DFT results

Crystal  Method  ZPL energy [eV]  Radiative lifetime τ$_{rad}$ [ns]  Stark dipole moment along z [D]
neutral OV center in 3C-SiC under (+1.5, +1.5, −1)% strain  Ours   (r2SCAN)  1.294  28.1  -1.56